Computed values

the step HCl* → Cl* + H* on the Si-terminated CoSi$_{2}$(111) surface with a Cl precoverage of 9.9 nm⁻² (1.12 nm² cell) was studied in harmonic transition-state theory on r²SCAN+rVV10//rev-vdW-DF2 (remark: the same calculation in rev-vdW-DF2 missed its lab check on clean surfaces' barriers; the surface itself rearranges; the layer rearranges into a lower form than its reference; the layer has a lower arrangement that the search missed; counts from the reactant's rearranged layer; may include a further rebuilding of the surface), where its 200 °C forward rate constant, log10(k/s⁻¹) equals -0.4, its 300 °C forward rate constant, log10(k/s⁻¹) equals 1.6 and its 400 °C forward rate constant, log10(k/s⁻¹) equals 3.0.

A Zn atom (with a share of the trapped electrons; neighbours O at 2.05, 2.05 and 2.09 Å; nearest metal Ga at 2.54 Å; 2.11 Å from the defect) at an O vacancy holding one H (charge -1; as H on metal; the missing O was bonded to 2 Ga and 2 Zn; nearest metals Ga at 1.8 Å, Zn at 2.1 Å, Zn at 2.1 Å, Ga at 2.4 Å and Ga at 3.3 Å) in a-GaZnO (Ga:Zn = 2:1) was studied in LAK on r²SCAN geometries (remark: such values missed their lab check; a learned potential made the glass; metals trap two of the electrons; includes a lasting rearrangement of the glass), where its nuclear quadrupole coupling constant C_Q of ⁶⁷Zn equals -13.5 MHz and its quadrupolar asymmetry parameter η$_{Q}$ equals 0.48.

O_i in the interfacial region of SiO$_{2}$ on Si(110) (1.7 Å into the Si from interface 1, bonded to 2 Si at charge 0, bonded to 2 Si at charge -2) was studied in DFT-HSE06 (remark: one site in one model; its rebonding leaves an atom further out short of a bond; its depth differs with its charge), where its integrated spin density in charge state -2 equals 0.00 μ_B, its length of the shortest bond formed by the O atom, with Si, charge state -2 equals 1.701 Å and its partial charge of the oxygen atom from intrinsic atomic orbitals, charge state -2 equals -0.94 e.

Within DFT-PBEsol, a single Al adatom at a B step (with a triangular microfacet), with Mn in every second site of its edge, of Al(111) (remark: the same calculation in r2SCAN+rVV10 missed its lab check on barriers; the added element's arrangement is assumed) is found to have an upper-terrace surface diffusion activation energy, hop mechanism of 0.003 eV, an E$_{d}$ for hopping along the lower side of the step edge of 0.678 eV, an interlayer hopping barrier E$_{a}$, upper step edge → lower terrace of 0.001 eV, an Ehrlich–Schwoebel barrier for hopping (step-descent saddle energy minus terrace saddle energy) of -0.089 eV, an E$_{a}$ for step descent by exchange (initial state at the upper step edge) of 0.001 eV and an additional step-edge barrier for exchange descent, taken as descent saddle energy minus terrace saddle energy of -0.089 eV.

Within DFT-HSE06, the (V$_\text{N}$–Ga$_\text{Al}$) defect complex in aluminium nitride (charge +2, spin 1/2, about Cs symmetry, nucleus: Ga with 3 N at 1.89 to 1.90 Å, part of the defect and with the most spin) (remark: the isotropic part lacks core polarization) is found to have a ⁶⁹Ga A-tensor eigenvalue of least magnitude of 116 MHz, a gallium-69 hyperfine parameter along the principal axis of second-strongest coupling of 116 MHz and a ⁶⁹Ga A-tensor eigenvalue of largest magnitude of 236 MHz.

monolayer Al$_{2}$Se$_{3}$ in the α-In$_{2}$Se$_{3}$ structure (uniform polarization reversal at fixed lattice) was studied in DFT-PBEsol (remark: not checked against measurements), where its switching barrier equals 67.32 meV per 5-atom cell.

The (N$_\text{O}$–Ga$_\text{Hf}$) defect complex in ordered Hf$_{0.5}$Zr$_{0.5}$O$_{2}$ (space group Pc) (polar orthorhombic phase, Hf and Zr in alternate (001) planes, charge -1, spin 1/2, on the O site with 2 Hf and 1 Zr at a mean 2.11 Å, about C1 symmetry, nucleus: O with 1 Hf at 2.03 Å and 2 Zr at 2.03 to 2.13 Å, 2.91 Å from the atom with the most spin) was studied in DFT-HSE06 (remark: this charge is never the stable one), where its smallest-magnitude principal value of the ¹⁷O hyperfine tensor equals -3.97 MHz, its ¹⁷O A-tensor eigenvalue of intermediate magnitude equals -4.05 MHz, its oxygen-17 hyperfine interaction tensor eigenvalue farthest from zero equals -12.4 MHz and its A$_{iso}$^core(¹⁷O) equals 2.02 MHz.

An N atom (bonded to C and N) of intact adsorbed 1,2,4-triazole on amorphous SiO$_{2}$ surface at a coverage of 4.1 F atoms per nm² (coverage 0.69 per nm²) was studied in r²SCAN ΔSCF on r²SCAN+rVV10 geometries (remark: its lab check passed, but had no case like this; one small patch, and a learned potential made the glass; the surface is metastable, as it has a lower form), where its N 1s core-level binding energy (CLBE, from the surface's pre-adsorption vacuum level, aligned to one measured peak) equals 406.73 eV.

oxygen vacancy near the a-HfO$_{2}$/a-SiO$_{2}$ interface (0.6 Å into the amorphous HfO2 from interface 2, total charge +2, reaction: H in the O vacancy + H on a nearby anion → the vacancy + H2) was studied in DFT-HSE06 (remark: one path at one site in one model; may include a change elsewhere in the stack; the reactants have a lower arrangement; not checked against measurements), where its activation energy of the forward reaction equals 1.39 eV.

Within ωB97M-V//r²SCAN+rVV10, the reaction Sn* + 4 F* + HI(g) → Sn vacancy + SnF3I(g) + HF(g) at a top Sn atom (originally bonded to 5 O and 1 F) on fluorinated rutile SnO$_{2}$(110) surface with F coverage of 9.3 nm⁻² (1.29 nm² cell) (remark: r2SCAN+rVV10 missed its lab check on which materials etch; sensitive to the slab's thickness) is found to have an overall energy of reaction per atom etched of 5.22 eV.

The band of the antisymmetric C-H stretch of CH3 bonded to N (4 modes per cell) at the reacting site after the step SiMe3(NMe2) → SiMe3* + NMe2* on bare (111)-oriented Au (1.2 nm² cell) was studied in rev-vdW-DF2 (remark: not checked against measurements; the real surface's full reconstruction is left out; the product may have lower forms), where its I$_{IR}$ per cell (E ⊥ surface) equals 27 km/mol.

Within HSE06 ΔSCF on r²SCAN geometries, an O atom (of a hydroxyl; neighbours Zn at 2.06 Å (which has 4 O), Ga at 2.07 Å (6 O), In at 2.50 Å (4 O); H at 0.971 Å; 0.97 Å from the defect) at interstitial H (charge -1; as a hydroxyl; nearest metals Ga at 2.4 Å, Zn at 2.5 Å, In at 2.6 Å, Zn at 2.8 Å and Zn at 2.8 Å) in amorphous mixed oxide of indium, gallium and zinc in the atomic proportions 1:3:2 (remark: a learned potential made the glass; metals trap two of the electrons, and in HSE06 such forms are almost never as stable as charge +1; without the cell's charged background, about 0.2 eV higher per unit of positive charge) is found to have an O 1s core-level shift (CLS) from the mean O binding energy in the pristine film of 1.33 eV.

Within PBEsol ΔSCF on r²SCAN+rVV10 geometries, a C atom (bonded to 2 H, N and C; one of 2 alike) of intact adsorbed SiH3(NEt2) on OH-terminated amorphous HfO$_{2}$ (6.7 OH nm⁻²) (coverage 0.84 per nm²) (remark: its lab check passed, but had no case like this; one small patch, and a learned potential made the glass) is found to have a C 1s core-level binding energy (CLBE, from the surface's pre-adsorption vacuum level, aligned to one measured peak) of 290.34 eV.

the Mo adatom on the Si-terminated (101) surface of C11b MoSi$_{2}$ (ideal cut, lowest-energy termination) was studied in RPBE + transition-state theory with r²SCAN vibrations (remark: the same calculation in r2SCAN missed its lab check on pure metals' adatoms; a lower path may exist; this ideal face wouldn't be stable in equilibrium; may not be converged with the cell's size), where its common logarithm of the surface mass-transport product δD (cm³/s) across [010] in stoichiometric material at 100 °C equals -55.2, its common logarithm of the surface mass-transport product δD (cm³/s) across [010] in stoichiometric material at 300 °C equals -38.8 and its common logarithm of the surface mass-transport product δD (cm³/s) across [010] in stoichiometric material at 400 °C equals -34.2.

Within HSE06-D3(BJ)//r²SCAN+rVV10, the etch reaction InF3(s) + 3 CF3COOH(g) → In(CF3COO)3(g) + 3 HF(g) of bulk crystalline InF$_{3}$ (space group R-3c) (remark: only r2SCAN+rVV10 has a lab check's verdict) is found to have an overall energy of reaction per atom etched of 2.06 eV.

Co on Y's site in YAG (Y3Al5O12) (space group Ia-3d) was studied in r²SCAN with HSE06 band edges (remark: less sure for a partly filled d or f shell; the host's gap may be too narrow; this method missed its lab check), where its ε(0/+1) − E$_{v}$ equals 0.92 eV, its E$_{c}$ − ε(0/+1) equals 5.33 eV, its ε(−1/0) − E$_{v}$ equals 2.23 eV, its E$_{c}$ − ε(−1/0) equals 4.03 eV, its ε(−2/−1) − E$_{v}$ equals 5.69 eV and its E$_{c}$ − ε(−2/−1) equals 0.56 eV.